Computed values

Rb2UNp2S6 (C2/m); r²SCAN+rVV10; rubidium 4p occupation number per atom 6.0; VBM-referenced center of mass of the occupied Rb 4p partial DOS -11.58 eV; uranium 6d occupation number per atom 2.3; uranium 5f occupation number per atom 2.9; VBM-referenced center of mass of the occupied U 5f partial DOS -0.93 eV; neptunium 6d occupation number per atom 1.9
C12HNF10 (C2, no. 5); r²SCAN+rVV10; fluorine 2p occupation number per atom 5.2; VBM-referenced center of mass of the occupied F 2p partial DOS -6.72 eV
Np3TlRb4Se8 (R-3m, no. 166); r²SCAN+rVV10; neptunium 5f occupation number per atom 4.1; mean energy of the filled neptunium 5f states measured from the Fermi level -0.88 eV; selenium 4p occupation number per atom 4.7; mean energy of the filled selenium 4p states measured from the Fermi level -2.35 eV
CuPt2ScLa (I-4m2, no. 119); r²SCAN; lanthanum 5d occupation number per atom 2.1; mean energy of the filled lanthanum 5d states measured from the Fermi level -2.88 eV; lanthanum 4f occupation number per atom 0.2; mean energy of the filled lanthanum 4f states measured from the Fermi level -2.54 eV; scandium 3d occupation number per atom 1.7; mean energy of the filled scandium 3d states measured from the Fermi level -2.77 eV
ordered Cs0.5Li0.5InI4 (P-3, no. 147); r²SCAN+rVV10; cesium 5p occupation number per atom 6.0; VBM-referenced center of mass of the occupied Cs 5p partial DOS -7.34 eV; indium 5s occupation number per atom 1.0; VBM-referenced center of mass of the occupied In 5s partial DOS -5.63 eV; indium 5p occupation number per atom 1.6; iodine 5p occupation number per atom 5.3
C8H7N3O3S (P-1, no. 2); r²SCAN+rVV10; nitrogen 2p occupation number per atom 3.4; VBM-referenced center of mass of the occupied N 2p partial DOS -4.29 eV; sulfur 3p occupation number per atom 3.7; VBM-referenced center of mass of the occupied S 3p partial DOS -3.71 eV
IrRhCr (I4mm, no. 107); r²SCAN; chromium 3d occupation number per atom 4.9; mean energy of the filled chromium 3d states measured from the Fermi level -2.09 eV; rhodium 4d occupation number per atom 8.2; mean energy of the filled rhodium 4d states measured from the Fermi level -2.93 eV; iridium 5d occupation number per atom 7.9; mean energy of the filled iridium 5d states measured from the Fermi level -3.43 eV
CuYF5 (C2/c, no. 15); r²SCAN+U; yttrium 4d occupation number per atom 0.9; VBM-referenced center of mass of the occupied Y 4d partial DOS -3.20 eV; copper 3d occupation number per atom 9.1; VBM-referenced center of mass of the occupied Cu 3d partial DOS -2.58 eV; fluorine 2p occupation number per atom 5.6; VBM-referenced center of mass of the occupied F 2p partial DOS -2.66 eV
KYB12 (Fm-3m); r²SCAN; potassium 3p occupation number per atom 6.0; mean energy of the filled potassium 3p states measured from the Fermi level -13.32 eV; yttrium 4d occupation number per atom 1.3; mean energy of the filled yttrium 4d states measured from the Fermi level -4.26 eV; boron 2p occupation number per atom 2.5; mean energy of the filled boron 2p states measured from the Fermi level -4.42 eV
Mg4CuGa (C2/c); r²SCAN; copper 3d occupation number per atom 9.8; mean energy of the filled copper 3d states measured from the Fermi level -3.51 eV; gallium 4s occupation number per atom 1.7; mean energy of the filled gallium 4s states measured from the Fermi level -6.24 eV; gallium 4p occupation number per atom 3.7; mean energy of the filled gallium 4p states measured from the Fermi level -2.42 eV
ThCaLi2S4 (P2/m, no. 10); r²SCAN; thorium 6d occupation number per atom 2.3; thorium 5f occupation number per atom 0.7; VBM-referenced center of mass of the occupied Th 5f partial DOS -1.10 eV; sulfur 3p occupation number per atom 5.0; VBM-referenced center of mass of the occupied S 3p partial DOS -1.49 eV
Ta2SiC (P6_3/mmc, no. 194); r²SCAN; tantalum 5d occupation number per atom 4.0; mean energy of the filled tantalum 5d states measured from the Fermi level -3.82 eV; silicon 3p occupation number per atom 2.8; mean energy of the filled silicon 3p states measured from the Fermi level -3.66 eV; carbon 2p occupation number per atom 3.3; mean energy of the filled carbon 2p states measured from the Fermi level -5.18 eV